Computed values

We ran hybrid DFT (HSE06) on the vacancy–N complex ($\mathrm{V_{O}}$–$\mathrm{N_{O}}$) in monoclinic zirconia (charge 0, spin 1/2, on the O site with 4 Zr at a mean 2.21 Å and the O site with 3 Zr at a mean 2.09 Å, about C1 symmetry, nucleus: Zr with 6 O at 2.08 to 2.28 Å and 1 N at 2.21 Å, 6.23 Å from the atom with the most spin) (remark: hardly checked against measurements for such a metal; much of the isotropic part may be the PAW potential's error; the isotropic part is numerically unsure by about 3 MHz; the orbital term is left out, and may be large; the isotropic part lacks core polarization) and found that its isotropic component of the ⁹¹Zr hyperfine tensor is -10.3 MHz.
We ran r2SCAN on HSE06 geometries on a Hf-site vacancy ($\mathrm{V_{Hf}}$) in monoclinic ordered Hf$_{0.5}$Zr$_{0.5}$O$_2$ (space group No. 7) (polar orthorhombic phase, Hf and Zr in alternate (001) planes, charge -1, spin 1/2, about C1 symmetry, nucleus: Zr with 7 O at 2.04 to 2.29 Å, 5.12 Å from the atom with the most spin) (remark: the state is in doubt; the isotropic part is numerically unsure by about 3 MHz; the isotropic part lacks core polarization; in a test radical the isotropic part was over 25% off the all-electron value) and found that its isotropic component of the ⁹¹Zr hyperfine tensor is -0.38 MHz.
We ran hybrid DFT (HSE06) on a N dopant on an O site ($\mathrm{N_{O}}$) in zircon (ZrSiO$_4$) (charge 0, spin 1/2, about Cs symmetry, nucleus: Zr with 7 O at 2.13 to 2.33 Å and 1 N at 2.28 Å, 2.28 Å from the atom with the most spin) (remark: the isotropic part is numerically unsure by about 3 MHz; the isotropic part lacks core polarization) and found that its isotropic component of the ⁹¹Zr hyperfine tensor is 8.96 MHz.